hexagonal gold monosulfide (10-10) in P6_3mc, #186 (13.2 Å film) was studied in LDA (remark: doubtful: it includes the strain energy of another functional's geometry), where its surface energy equals 0.3 J/m².

orthorhombic HfTiC in Cmmm, #65 was studied in PET-OMat-S (machine-learned potential), where its energy of formation equals -0.7 eV per atom.

Within r²SCAN, Fe in Fm-3m (remark: doubtful) is found to have a density of states within about 0.2 eV of the Fermi level of 1.538 states/eV per atom and a mean Fermi velocity of 3.882 10⁵ m/s.

Within PBE, a neutral vacant Hf site (site 1 of 3) in monoclinic Hf2CN in C2/m, #12 (24-atom cell) is found to have a density of states within about 0.4 eV of the Fermi level of 0.295 states/eV per atom.

Within BLYP, cubic ZrSb in P2_13, #198 (remark: doubtful: it includes the strain energy of another functional's geometry) is found to have an energy of formation of -0.4 eV per atom.

Within HSE03, a Fe-on-Hf substitution in tetragonal Ba3ZrHf2O9 in P4/mmm, #123 (1 in 4) (remark: doubtful) is found to have a calculated widest gap near the Fermi level of 0.808 eV.

trigonal Na2LiF3 (10-10) in P-3m1, #164 (8.2 Å film) was studied in PBE+D4, where its ionization potential equals 6.8 eV.

A two-dimensional (2D) nanosheet of monoclinic Sb4Se3S3 in P2/m, #10 (1 layer) was studied in PBE+D3(BJ), where its mean distance to the nearest neighbour equals 2.738 Å, its height between the outermost atoms equals 6.816 Å, its lattice constant a equals 3.938 Å and its lattice constant b equals 6.820 Å.

hexagonal Mn3Ir (0001) in P6_3/mmc, #194 (7.9 Å film) was studied in LDA (remark: doubtful), where its surface energy equals 3.2 J/m².

trigonal Ti2S3Te in P3m1, #156 was studied in rev-vdW-DF2, where its density of states within about 0.4 eV of the Fermi level equals 0.645 states/eV per atom.

Within PBE+D4, the (11-20) surface of In2GaAs2Sb in P3m1 (6.5 Å film) (remark: doubtful: it includes the strain energy of another functional's geometry) is found to have a surface energy of 0.6 J/m².

Within PBE, a Ga-on-Ge substitution in rhombohedral germanium telluride (1 in 16) (remark: doubtful: it includes the strain energy of another functional's geometry) is found to have a substitution energy of 0.0 eV.

A neutral vacant Sr site in trigonal SrGa2H2 in P-3m1, #164 (40-atom cell, from the pure elements) was studied in MACE-MPA-0 (machine-learned potential), where its defect formation energy equals 2.8 eV.

The (010) surface of ZrVSe4 in Pc (12.6 Å film) was studied in PBEsol, where its density of states within about 0.2 eV of the Fermi level equals 0.421 states/eV per atom, its spin polarisation near the Fermi level equals 96.41 % and its largest spin moment on one atom equals 1.406 μB.

The (11-20) surface of SrZn2As2 in P-3m1 (8.5 Å film) was studied in HSE06, where its calculated smallest direct gap equals 1.474 eV.

The (100) surface of SrCuNiAs2 in I-4m2 (8.3 Å film) was studied in PBEsol, where its mean distance to the nearest neighbour equals 2.484 Å, its distance between the film's outermost nuclei equals 6.759 Å and its shortest distance between two atoms equals 2.277 Å.

A neutral vacant Sn site (site 2 of 2) in tetragonal Sn3Si4Ge7 in I-4m2, #119 (28-atom cell) was studied in LDA (remark: doubtful), where its net spin moment of the cell equals 0.000 μB.

Within r²SCAN, Mg6SiGe2 in Immm is found to have a calculated widest gap near the Fermi level of 0.420 eV and a calculated gap between filled and empty levels of 0.420 eV.

Within HSE06, a P-on-Te substitution in trigonal W2Se3Te in P3m1, #156 (25% P) (remark: doubtful) is found to have a net spin moment of the cell of 0.500 μB and a largest spin moment on one atom of 0.105 μB.

A neutral Se interstitial in monoclinic MgCd5S3Se3 in Pm, #6 (24-atom cell, from the pure elements) was studied in PBEsol, where its defect formation energy equals 1.7 eV.

The (11-20) surface of PtSeTe in P3m1 (5.9 Å film) was studied in PBE (remark: doubtful), where its density of states within about 0.2 eV of the Fermi level equals 0.389 states/eV per atom.

A (110)-oriented slab of disilicon dinitride oxide (about 14 Å thick, with As for the outermost N) was studied in revPBE+D3, where its calculated smallest direct gap equals 1.578 eV.

Within r2SCAN+D3(BJ), corundum-type rhodium(III) oxide (0001) (14.0 Å film) is found to have a calculated smallest direct gap of 0.726 eV. Measurements on bulk Rh2O3 (III, Pbca) find a band gap of 1.2 eV.

Within HSE03, orthorhombic MgCd3SSeTe2 in Pmm2, #25 (remark: doubtful: it includes the strain energy of another functional's geometry) is found to have an energy of mixing from Cd4SSeTe2 and Mg4SSeTe2 in the Pmm2 structure of -6.377 meV/atom.